formula & system & functional & remark & result \\
\hline
H/Si(111) at a coverage of one H on every top-layer Si atom & etch step (*Si)GeBr3 + HCl(g) → *SiH + GeBr3Cl(g) (HCl breaking the last Ge-Si back bond), 1.15 nm² surface cell & r²SCAN+rVV10 & - & change in the slab's outward dipole per simulation cell on going from the unreacted surface to the saddle point -0.09 e Å; Hirshfeld charge on the reacting Si atom at the transition state 0.06 e; Hirshfeld charge on the reacting Ge atom at the transition state 0.30 e; Hirshfeld charge on the reacting Cl atom at the transition state -0.16 e; Hirshfeld charge on the reacting H atom at the transition state -0.02 e; Δμ per cell along the outward normal (final minus initial surface, any gaseous product removed) 0.38 e Å \\
(101)-oriented α-cristobalite SiO$_2$ with 4.9 single surface silanol groups per square nanometer & etch step (*O)3Si(CF3) + HCl(g) → (*O)2SiCl(CF3) + *OH (HCl breaking the Si-O back bond), 1.63 nm² surface cell & r²SCAN+rVV10 & - & out-of-plane dipole change per cell with the reaction products still adsorbed (relative to the surface before reaction, positive outwards) 0.05 e Å \\
(100)-oriented Si$_{0.5}$Ge$_{0.5}$ with a 2×1 surface whose dimer atoms each carry one H & etch step (*Ge)(*GeH)(*Si)Si(OH) + H2O(g) → (*Ge)(*GeH)Si(OH)2 + *SiH (H2O breaking the Si-Si back bond), attack on the 2.36 Å bond of Si, initial distances to O, Si, Ge and Ge of 1.66, 2.36, 2.40 and 2.47 Å respectively, 1.22 nm² slab cell & r²SCAN+rVV10 & one random arrangement of the alloy & change in the slab's outward dipole per simulation cell on going from the unreacted surface to the saddle point 0.14 e Å; Hirshfeld charge on the reacting O atom at the transition state -0.13 e; Hirshfeld charge on the reacting H atom at the transition state 0.09 e; out-of-plane dipole change per cell with the reaction products still adsorbed (relative to the surface before reaction, positive outwards) -0.01 e Å \\